Calculated properties

## Mo(Be) Σ3 (112)/[1-10] symmetric tilt grain boundary, bcc Mo host with Be at the boundary, area per solute atom of 0.73 nm²
DFT (r2SCAN) results
remark: this method missed its lab check
solute segregation energy to the lowest-energy site from a substitutional site in bulk Mo (negative if bound): -0.18 eV